When VAuGa2 (P4/mmm) is calculated with DFT-r2SCAN, the average DOS within approximately ±0.2 eV of the Fermi level is 0.386 states/eV per atom, the mean Fermi velocity ⟨vF⟩ is 4.126 10⁵ m/s, the free-carrier plasma energy averaged over all directions is 3.964 eV, the ab-plane unscreened plasma frequency is 4.182 eV, the Drude plasma frequency for light polarized along c is 3.488 eV and the orientationally averaged ρλ figure of merit is 17.25 10⁻¹⁶ Ω m².
We ran LAK on YNi3Al2 (Cmmm) (constrained to the YNi3Ga2 lattice) and found that its average DOS within approximately ±0.2 eV of the Fermi level is 0.709 states/eV per atom.
We ran r²SCAN+D4 on In2Ga2N3As (P3m1) and found that its average DOS within approximately ±0.2 eV of the Fermi level is 0.069 states/eV per atom.
When V3Cr (Fm-3m) is calculated with r²SCAN-L, the average DOS within approximately ±0.2 eV of the Fermi level is 1.494 states/eV per atom and the mean Fermi velocity ⟨vF⟩ is 3.762 10⁵ m/s.
When Zr4PdPt (P4/mmm) is calculated with optB88-vdW, the average DOS within approximately ±0.2 eV of the Fermi level is 0.619 states/eV per atom.
When Nb2PdSi2 (Immm) is calculated with DFT-r2SCAN, the average DOS within approximately ±0.2 eV of the Fermi level is 0.307 states/eV per atom.
We ran r²SCAN-L on PdCu6Ge (P-6m2) and found that its average DOS within approximately ±0.2 eV of the Fermi level is 0.289 states/eV per atom.
We ran revTPSS on Mo2Ag2Cu (I4mm) (uniaxial strain ∥ [001]: +0.8%) and found that its average DOS within approximately ±0.2 eV of the Fermi level is 0.704 states/eV per atom.
When Ti3In (I4/mmm) (uniaxial strain ∥ [001]: +1%) is calculated with v2-sregTM, the average DOS within approximately ±0.2 eV of the Fermi level is 0.902 states/eV per atom and the mean Fermi velocity ⟨vF⟩ is 2.464 10⁵ m/s.
When AgVGe (P4/nmm) (constrained to the MgVGe lattice) is calculated with DFT (LDA), the average DOS within approximately ±0.2 eV of the Fermi level is 0.923 states/eV per atom.
When YFe2GeSi (I4mm) (+1.5% (001) biaxial strain) is calculated with DFT-PBEsol, the average DOS within approximately ±0.2 eV of the Fermi level is 0.906 states/eV per atom, the max. atomic spin moment ms is 0.000 Bohr magnetons, the strain-induced change in total energy is 3.978 meV/atom and the average in-plane stress (σxx + σyy)/2 (tensile > 0) is 3.200 GPa.
When Sc4CuPd3 (P4/mmm) is calculated with DFT-PBEsol (remark: doubtful), the average DOS within approximately ±0.2 eV of the Fermi level is 0.609 states/eV per atom.